Simulation summary

## V₂ThPbO₈ in I4̄m2
r2SCAN results
formation energy per atom: -2.82 eV/atom

## CsSbI4 in Cmcm
r2SCAN results
formation energy per atom: -0.85 eV/atom

## BePt₂Li in P4/mmm
r2SCAN results
formation energy per atom: -0.71 eV/atom

## Cu2In3 in P-3m1
r2SCAN results
formation energy per atom: 0.01 eV/atom

## Ga₇Pd₃ in Im3̄m
r2SCAN results
formation energy per atom: -0.42 eV/atom

## tin monophosphide in P3̄
r2SCAN results
formation energy per atom: -0.05 eV/atom

## CuLiO₂ in C2/m, non-spin-polarized
r2SCAN+U results
formation energy per atom: -1.33 eV/atom

## Ni₁₁P₅ in P1
r2SCAN results
formation energy per atom: -0.48 eV/atom